According to RPBE at r2SCAN's lattice, Sc on Hf's site next to Si on Hf's site in monoclinic HfO2 (P21/c) (charge -2, C1 symmetry, local vibrational mode: the highest of 2, mainly a stretch of O-Si) (remark: its lab check passed, but had no case like this) has a harm. freq. of 870 cm-1.

According to r2SCAN+rVV10, the band of the antisymmetric Pt-C stretch of CH3 bonded to Pt (one mode per cell) at the reacting site after the step Pt(MeCp)Me3 → Pt(MeCp)Me2* + Me* on clean Ir(111) (1.0 nm² cell) (remark: such values missed their lab check in r2SCAN+rVV10; other bonds also changed, which the equation doesn't show; the product may have lower forms) has a harm. freq. of 511 cm-1 and a harmonic frequency with H replaced by D of 470 cm-1.

According to r2SCAN+rVV10, a loss peak (mostly the symmetric C-H stretch of CH3 bonded to C) in the infrared difference spectrum (after less before, reacting groups only, field normal to the surface, 20 cm-1 line width) of the step O-H* + (O)2Hf(NEtMe)2* → (O)3Hf(NEtMe)* + HNEtMe (earlier: Hf(NEtMe)4 binds at O-H and loses NEtMe as HNEtMe, then the grafted group loses NEtMe as HNEtMe to another O-H) on amorphous SiO$_{2}$ with 4.1 OH/nm² (1.5 nm² cell) (remark: such values missed their lab check in r2SCAN+rVV10; one small patch, and a learned potential made the glass; the product may have lower forms) has a harm. freq. of 2996 cm-1.

According to rev-vdW-DF2, the band of the antisymmetric C-H stretch of CH3 bonded to N (the 3rd highest in wavenumber of 3 such; one mode per cell) at the reacting site after the step Ta(NMe2)5 → Ta(NMe2)4* + NMe2* on clean Ru(0001) (1.0 nm² cell) (remark: such values missed their lab check in r2SCAN+rVV10; the product may have lower forms) has a harm. freq. of 2839 cm-1.

According to rev-vdW-DF2, the band of the rock of CH3 bonded to O (4 modes per cell) at the reacting site after the step Si-H* + SiPh(OMe)3 → Si-SiPh(OMe)2* + MeOH on H-passivated Si(100)-2×1 surface made up of H–Si–Si–H dimers (1.2 nm² cell) (remark: the product may have lower forms) has an intensity-weighted band centre (harmonic) of 1159 cm-1.

According to rev-vdW-DF2, the band of the antisymmetric N-H stretch of weakly hydrogen-bonded NH2 bonded to Si (one mode per cell) at the reacting site before the step N-H* + B2H6 → N-B2H5* + H2 on β-Si3N4(0001) with 6.0 NH2 and 6.0 NH per nm² (1.5 nm² cell) (remark: such values missed their lab check in r2SCAN+rVV10) has a harm. freq. of 3492 cm-1.

At the rev-vdW-DF2 level, the band of the wag of SiH2 bonded to C and Ge (mixed with the rock of CH3 bonded to Si; Si-C stretch of CH3 bonded to Si; one mode per cell) at the reacting site after the step SiH3CH3(g) → SiH2CH3* + H* (at the two atoms of one dimer (bare Ge and bare Ge)) on clean Ge(001)-2×1 (2.6 nm² cell) (remark: the product may have lower forms) shows a harm. freq. of 642 cm-1.

According to r2SCAN+rVV10, the band of the up-and-down vibration of H bonded to three Rh (one mode per cell) at the reacting site before the step Cl* + H* → HCl (earlier: HCl dissociates at a bond to H) on clean Rh(111) (1.0 nm² cell) (remark: such values missed their lab check in r2SCAN+rVV10) has a harm. freq. of 1130 cm-1 and a harmonic frequency with H replaced by D of 799 cm-1.

At the r2SCAN+rVV10 level, the band of the bend of NH bonded to three Ga (2 modes per cell) at the reacting site after the step N-H* + HfCl4 → N-HfCl3* + HCl on GaN(10$\bar{1}$0) surface with each top-layer Ga capped by one NH$_{2}$ and each top-layer N by one H (1.0 nm² cell) (remark: the product may have lower forms) shows an intensity-weighted band centre (harmonic) of 982 cm-1 and a harmonic frequency with H replaced by D of 749 cm-1.

According to r2SCAN+rVV10, the band of the in-plane vibration of H bonded to three Mo (the lower in wavenumber of 2 such; one mode per cell) at the reacting site after the step N2H4 → NHNH2* + H* (N2H4 dissociates at a bond to H) on bare Mo(110) (1.1 nm² cell) (remark: such values missed their lab check in r2SCAN+rVV10; the product may have lower forms) has a harm. freq. of 787 cm-1 and a harmonic frequency with H replaced by D of 557 cm-1.

According to r2SCAN+rVV10, the band of the antisymmetric Si-Cl stretch of Cl bonded to Si (3 modes per cell) at the reacting site before the step O-Si(SiCl3)Cl2* + H2O → O-Si(SiCl3)Cl(OH)* + HCl (earlier: Si2Cl6 binds at O-H and loses Cl as HCl; SiCl3 = trichlorosilyl) on amorphous InGaZnO$_{4}$ with 6.9 OH/nm² (1.2 nm² cell) (remark: such values missed their lab check in r2SCAN+rVV10; one small patch, and a learned potential made the glass) has an intensity-weighted band centre (harmonic) of 568 cm-1 and a harmonic frequency with H replaced by D of 566 cm-1.

At the r2SCAN level, the silicon-oxygen pair ($\mathrm{Si_{Al}}$–$\mathrm{O_{i}}$) in alpha-Al$_{2}$O$_{3}$ (charge +1, C1 symmetry, local vibrational mode: the highest of 2, an asymmetric O-O-Si stretch) (remark: its lab check passed, but had no case like this) shows a harm. freq. of 1145 cm-1, a harmonic vibrational frequency with silicon-30 substituted for the defect's silicon-28 atom of 1142 cm-1, a ¹⁸O-labelled mode wavenumber in the harmonic approximation (label replacing the ¹⁶O of the defect) of 1108 cm-1 and a harmonic wavenumber ν̃ with oxygen-18 substituted for one oxygen-16 atom at a distance of 1.41 Å from the defect's oxygen of 1125 cm-1.

At the RPBE at r2SCAN's lattice level, the nitrogen-silicon pair (NO–SiY) in cubic Y$_{2}$O$_{3}$ (Ia$\bar{3}$, #206) (charge 0, C1 symmetry, local vibrational mode: the highest of 4, mainly a stretch of Si-N) (remark: its lab check passed, but had no case like this) shows a harm. freq. of 781 cm-1.

At the PBEsol at r2SCAN's lattice level, the aluminum-nitrogen pair (AlZn–NTe) in ZnTe (charge 0, C3v symmetry, local vibrational mode: the highest of 4 found about its light atoms, shared by the defect's Al and N) (remark: further local modes may be missing) shows a harmonic frequency calculated in the 64-atom host supercell with one k-point of 622 cm-1.

According to rev-vdW-DF2, the band of the antisymmetric deformation of CH3 bonded to N (12 modes per cell) at the reacting site after the step O-H* + Hf(NMe2)4 → O-Hf(NMe2)3* + HNMe2 on Si$_{0.5}$Ge$_{0.5}$(100) with OH at each dimer's Si site and H at its Ge site, arranged on alternate sides of the dimer row (1.2 nm² cell) (remark: one random arrangement of the alloy; the product may have lower forms) has an intensity-weighted band centre (harmonic) of 1432 cm-1.

According to RPBE, the tantalum-hydrogen pair ($\mathrm{Ta_{Mo}}$–$\mathrm{H_{i}}$) in 2H-MoS$_{2}$ (2H polytype, at the measured lattice, charge 0, C2v symmetry, local vibrational mode: the 3rd highest of 4) has a harm. freq. of 640 cm-1.

According to rev-vdW-DF2, the band of the symmetric N-C stretch of CH3 bonded to N (mixed with the rock of CH3 bonded to N; 3 modes per cell) at the reacting site after the step Si-H* + Hf(NMe2)4 → Si-Hf(NMe2)3* + HNMe2 on 4H-SiC(0001) with each surface Si atom singly terminated by hydrogen (1.0 nm² cell) (remark: the product may have lower forms) has an intensity-weighted band centre (harmonic) of 939 cm-1.

At the rev-vdW-DF2 level, the band of the symmetric C-H stretch of CH3 bonded to N (2 modes per cell) at the reacting site after the step SiMe3(NMe2) → SiMe3* + NMe2* on clean Cu(110) (1.1 nm² cell) (remark: such values missed their lab check in r2SCAN+rVV10; the product may have lower forms) shows an intensity-weighted band centre (harmonic) of 2865 cm-1.

According to PBEsol, the band of the antisymmetric Al-N stretch of NH bonded to three Al (one mode per cell) at the reacting site after the step O-H* + HfCl4 → O-HfCl3* + HCl on AlN(10$\bar{1}$0) surface with each top-layer Al capped by one OH and each top-layer N by one H (0.9 nm² cell) (remark: the product may have lower forms) has a harm. freq. of 665 cm-1.

At the r2SCAN+rVV10 level, the band of the Hf-O stretch of O bonded to Hf and Zr (one mode per cell) at the reacting site before the step O-H* + O-HfCl3* → (O)2HfCl2* + HCl (earlier: HfCl4 binds at O-H and loses Cl as HCl) on OH-terminated monoclinic ZrO$_{2}$($\bar{1}$11) (4.5 bridging OH nm⁻²) (1.3 nm² cell) (remark: such values missed their lab check in r2SCAN+rVV10) shows a harm. freq. of 737 cm-1 and a harmonic frequency with H replaced by D of 740 cm-1.

At the RPBE at r2SCAN's lattice level, Ca on La's site next to interstitial H in rhombohedral LaAlO3 (R-3c) (charge 0, C1 symmetry, local vibrational mode: the 3rd highest of 3, a bend or wag of H across its bond to O) shows a harm. freq. of 950 cm-1.

At the r2SCAN+rVV10 level, the band of the antisymmetric deformation of CH3 bonded to Si (mixed with the umbrella of CH3 bonded to N; 7 modes per cell) at the reacting site before the step SiMe3* → SiMe2* + Me* (earlier: SiMe3(NMe2) dissociates at its bond to NMe2) on clean Al(111) (1.1 nm² cell) (remark: such values missed their lab check in r2SCAN+rVV10) shows an intensity-weighted band centre (harmonic) of 1441 cm-1 and a harmonic frequency with H replaced by D of 1053 cm-1.

According to HSE06 at r2SCAN's lattice, the carbon-hydrogen pair ($\mathrm{C_{i}}$–$\mathrm{H_{i}}$) in diamond (C) (charge 0, Cs symmetry, local vibrational mode: the 2nd highest of 7, shared by the defect's C and H) has a harm. freq. of 1886 cm-1.

At the RPBE at r2SCAN's lattice level, the phosphorus-phosphorus pair (PIn–PIn) in InP (charge -2, C1 symmetry, local vibrational mode: the 2nd highest of 10 found about its light atoms) (remark: further local modes may be missing) shows a harmonic frequency calculated in the 64-atom host supercell with one k-point of 451 cm-1.